First-principles data

| Crystal | Case | Method | Remark | Result |
|---|---|---|---|---|
| Al_2 on clean ZrN(100) | lowest in energy among the flat-lying isomers | r2SCAN+rVV10 | - | minimum Al-Al interatomic distance in the cluster 2.94 Å; min. distance to a surface nitrogen atom 1.98 Å; sum of the Bader charges of the cluster atoms 0.17 e; Hirshfeld-partitioned net spin moment on the supported cluster 0.0 μB; cluster–support adhesion energy, E_adh (gas-phase cluster fixed in the adsorbed geometry as reference, positive for binding) 5.96 eV |
| 6-atom Al cluster on the Ag(111) surface | lowest-energy 3D or upright configuration | r2SCAN+rVV10 | - | minimum Al-Al interatomic distance in the cluster 2.60 Å; min. distance to a surface silver atom 2.51 Å; sum of the Bader charges of the cluster atoms 2.83 e; Hirshfeld-partitioned net spin moment on the supported cluster 0.0 μB; cluster–support adhesion energy, E_adh (gas-phase cluster fixed in the adsorbed geometry as reference, positive for binding) 8.74 eV |
| Al_3 on clean GaAs(110) | lowest in energy among the flat-lying isomers | r2SCAN+rVV10 | the flat form isn't level | minimum Al-Al interatomic distance in the cluster 2.74 Å; min. distance to a surface gallium atom 2.62 Å; sum of the Bader charges of the cluster atoms 2.31 e; Hirshfeld-partitioned net spin moment on the supported cluster 0.4 μB; cluster–support adhesion energy, E_adh (gas-phase cluster fixed in the adsorbed geometry as reference, positive for binding) 4.93 eV |
| 6-atom Al cluster on the Cu(111) surface | lowest in energy among the flat-lying isomers | r2SCAN+rVV10 | - | minimum Al-Al interatomic distance in the cluster 2.65 Å; min. distance to a surface copper atom 2.38 Å; sum of the Bader charges of the cluster atoms 3.73 e; Hirshfeld-partitioned net spin moment on the supported cluster 0.0 μB; cluster–support adhesion energy, E_adh (gas-phase cluster fixed in the adsorbed geometry as reference, positive for binding) 12.05 eV |
| a 6-atom Al cluster on Ru(0001) | lowest flat-lying form | r2SCAN+rVV10 | - | minimum Al-Al interatomic distance in the cluster 2.71 Å; min. distance to a surface ruthenium atom 2.52 Å; sum of the Bader charges of the cluster atoms 6.26 e; Hirshfeld-partitioned net spin moment on the supported cluster 0.0 μB; cluster–support adhesion energy, E_adh (gas-phase cluster fixed in the adsorbed geometry as reference, positive for binding) 17.63 eV |
| 3-atom Al nucleus on H-terminated Si(111) (1 H per top Si) | lowest in energy among the flat-lying isomers | r2SCAN+rVV10 | the flat form may be barely stable, or a saddle; the flat form isn't level | minimum Al-Al interatomic distance in the cluster 2.65 Å; min. distance to a surface hydrogen atom 1.88 Å; Hirshfeld-partitioned net spin moment on the supported cluster 0.4 μB; cluster–support adhesion energy, E_adh (gas-phase cluster fixed in the adsorbed geometry as reference, positive for binding) 1.17 eV |
| Al_3 on clean Ge(100)-p(2×2) with buckled dimers | lowest in energy among the flat-lying isomers | r2SCAN+rVV10 | may include a change of the surface itself | minimum Al-Al interatomic distance in the cluster 2.71 Å; min. distance to a surface germanium atom 2.52 Å; sum of the Bader charges of the cluster atoms 2.98 e; Hirshfeld-partitioned net spin moment on the supported cluster 0.0 μB; cluster–support adhesion energy, E_adh (gas-phase cluster fixed in the adsorbed geometry as reference, positive for binding) 7.46 eV |
| 2-atom Al cluster on the Ti(0001) surface | lowest in energy among the flat-lying isomers | DFT (PBEsol) | the program warned about an electronic state; the slab's magnetism may be an artefact | minimum Al-Al interatomic distance in the cluster 2.81 Å; min. distance to a surface titanium atom 2.51 Å; Hirshfeld-partitioned net spin moment on the supported cluster 0.0 μB; cluster–support adhesion energy, E_adh (gas-phase cluster fixed in the adsorbed geometry as reference, positive for binding) 6.37 eV |
| 2-atom Al cluster on the Rh(111) surface | lowest in energy among the flat-lying isomers | DFT (PBEsol) | - | minimum Al-Al interatomic distance in the cluster 2.81 Å; min. distance to a surface rhodium atom 2.40 Å; sum of the Bader charges of the cluster atoms 2.36 e; Hirshfeld-partitioned net spin moment on the supported cluster 0.0 μB; cluster–support adhesion energy, E_adh (gas-phase cluster fixed in the adsorbed geometry as reference, positive for binding) 7.84 eV |
| Al_6 cluster on the clean distorted cubic TaN(100) surface | lowest in energy among the flat-lying isomers | DFT (PBEsol) | a soft, vacancy-free slab, unlike the real crystal | minimum Al-Al interatomic distance in the cluster 2.85 Å; min. distance to a surface nitrogen atom 1.97 Å; sum of the Bader charges of the cluster atoms 3.05 e; Hirshfeld-partitioned net spin moment on the supported cluster 0.0 μB; cluster–support adhesion energy, E_adh (gas-phase cluster fixed in the adsorbed geometry as reference, positive for binding) 12.45 eV |
| aluminum cluster (n = 6) on a bare TiN(111) substrate with an titanium-terminated surface | lowest-energy 3D or upright configuration | DFT (PBEsol) | the slab's magnetism may be an artefact | minimum Al-Al interatomic distance in the cluster 2.60 Å; min. distance to a surface titanium atom 2.63 Å; sum of the Bader charges of the cluster atoms -1.95 e; Hirshfeld-partitioned net spin moment on the supported cluster 0.0 μB; cluster–support adhesion energy, E_adh (gas-phase cluster fixed in the adsorbed geometry as reference, positive for binding) 13.74 eV |
| 3-atom Al cluster on the Ta(110) surface | lowest in energy among the flat-lying isomers | r2SCAN+rVV10 | - | minimum Al-Al interatomic distance in the cluster 2.61 Å; min. distance to a surface tantalum atom 2.67 Å; sum of the Bader charges of the cluster atoms 0.03 e; Hirshfeld-partitioned net spin moment on the supported cluster 0.0 μB; cluster–support adhesion energy, E_adh (gas-phase cluster fixed in the adsorbed geometry as reference, positive for binding) 8.59 eV |
| a 2-atom Al cluster on monolayer h-BN | lowest flat-lying form | r2SCAN+rVV10 | - | minimum Al-Al interatomic distance in the cluster 2.70 Å; min. distance to a surface nitrogen atom 2.83 Å; sum of the Bader charges of the cluster atoms 0.10 e; Hirshfeld-partitioned net spin moment on the supported cluster 1.7 μB; cluster–support adhesion energy, E_adh (gas-phase cluster fixed in the adsorbed geometry as reference, positive for binding) 0.53 eV |
| a 4-atom Al cluster on hydroxylated α-Al2O3(0001), with 15.3 bridging OH per nm² | lowest heaped or upright form | r2SCAN+rVV10 | may include a change of the surface itself | minimum Al-Al interatomic distance in the cluster 2.49 Å; min. distance to a surface oxygen atom 1.94 Å; sum of the Bader charges of the cluster atoms 0.41 e; Hirshfeld-partitioned net spin moment on the supported cluster 0.0 μB; cluster–support adhesion energy, E_adh (gas-phase cluster fixed in the adsorbed geometry as reference, positive for binding) 3.04 eV |
| a 6-atom Al cluster on bare monoclinic HfO2(-111) | lowest flat-lying form | r2SCAN+rVV10 | the flat form isn't level | minimum Al-Al interatomic distance in the cluster 2.47 Å; min. distance to a surface oxygen atom 1.79 Å; Hirshfeld-partitioned net spin moment on the supported cluster 0.0 μB; cluster–support adhesion energy, E_adh (gas-phase cluster fixed in the adsorbed geometry as reference, positive for binding) 6.57 eV |
| Al_4 cluster on uncovered β-Mo₂N(001) | lowest-energy 3D or upright configuration | DFT (PBEsol) | - | minimum Al-Al interatomic distance in the cluster 2.57 Å; min. distance to a surface nitrogen atom 1.96 Å; sum of the Bader charges of the cluster atoms 1.53 e; Hirshfeld-partitioned net spin moment on the supported cluster 0.0 μB; cluster–support adhesion energy, E_adh (gas-phase cluster fixed in the adsorbed geometry as reference, positive for binding) 9.51 eV |
| 6-atom Al cluster on the Mo(110) surface | lowest in energy among the flat-lying isomers | r2SCAN+rVV10 | - | minimum Al-Al interatomic distance in the cluster 2.68 Å; min. distance to a surface molybdenum atom 2.61 Å; sum of the Bader charges of the cluster atoms 2.34 e; Hirshfeld-partitioned net spin moment on the supported cluster 0.0 μB; cluster–support adhesion energy, E_adh (gas-phase cluster fixed in the adsorbed geometry as reference, positive for binding) 16.34 eV |
| 2-atom Al cluster on the Co(0001) surface | lowest in energy among the flat-lying isomers | RPBE | - | minimum Al-Al interatomic distance in the cluster 2.68 Å; min. distance to a surface cobalt atom 2.39 Å; sum of the Bader charges of the cluster atoms 1.46 e; Hirshfeld-partitioned net spin moment on the supported cluster 0.2 μB; cluster–support adhesion energy, E_adh (gas-phase cluster fixed in the adsorbed geometry as reference, positive for binding) 5.04 eV |
| Al_5 cluster on uncovered β-Si₃N₄(0001) | lowest in energy among the flat-lying isomers | r2SCAN+rVV10 | the surface is metastable, as it has a lower form | minimum Al-Al interatomic distance in the cluster 2.64 Å; min. distance to a surface nitrogen atom 1.82 Å; sum of the Bader charges of the cluster atoms 6.45 e; Hirshfeld-partitioned net spin moment on the supported cluster 0.6 μB; cluster–support adhesion energy, E_adh (gas-phase cluster fixed in the adsorbed geometry as reference, positive for binding) 15.76 eV |
| 3-atom Al cluster on the Pt(111) surface | lowest in energy among the flat-lying isomers | r2SCAN+rVV10 | the program warned about an electronic state | minimum Al-Al interatomic distance in the cluster 2.84 Å; min. distance to a surface platinum atom 2.40 Å; sum of the Bader charges of the cluster atoms 4.37 e; Hirshfeld-partitioned net spin moment on the supported cluster 0.0 μB; cluster–support adhesion energy, E_adh (gas-phase cluster fixed in the adsorbed geometry as reference, positive for binding) 11.74 eV |
| monolayer MoS₂ with an adsorbed Al_5 cluster | lowest-energy 3D or upright configuration | r2SCAN+rVV10 | - | minimum Al-Al interatomic distance in the cluster 2.61 Å; min. distance to a surface sulfur atom 2.45 Å; sum of the Bader charges of the cluster atoms 1.66 e; Hirshfeld-partitioned net spin moment on the supported cluster 0.4 μB; cluster–support adhesion energy, E_adh (gas-phase cluster fixed in the adsorbed geometry as reference, positive for binding) 2.06 eV |
| Al_4/α-cristobalite SiO₂(101) with 4.9 single Si–OH groups per nm² | lowest in energy among the flat-lying isomers | r2SCAN+rVV10 | may include a change of the surface itself; the flat form isn't level | minimum Al-Al interatomic distance in the cluster 2.49 Å; min. distance to a surface oxygen atom 2.00 Å; sum of the Bader charges of the cluster atoms 0.35 e; Hirshfeld-partitioned net spin moment on the supported cluster 0.0 μB; cluster–support adhesion energy, E_adh (gas-phase cluster fixed in the adsorbed geometry as reference, positive for binding) 1.12 eV |
| Al_4 on clean InP(110) | lowest in energy among the flat-lying isomers | r2SCAN+rVV10 | may include a change of the surface itself; the flat form isn't level | minimum Al-Al interatomic distance in the cluster 2.57 Å; min. distance to a surface phosphorus atom 2.41 Å; sum of the Bader charges of the cluster atoms 2.75 e; Hirshfeld-partitioned net spin moment on the supported cluster 0.0 μB; cluster–support adhesion energy, E_adh (gas-phase cluster fixed in the adsorbed geometry as reference, positive for binding) 6.86 eV |